crystal & space group & system & method & remark & Marcus-theory energy barrier to hole capture, initial charge 0 [eV] \\
\hline
diamond cubic Si & Fd-3m & Bi on Si's site next to interstitial C, net spin 0 μB at charge +1 and 1 μB at charge 0, in a metastable form at charge 0 & DD-r²SCAN & such barriers missed their lab check, and real ones can be far lower & 0.41 \\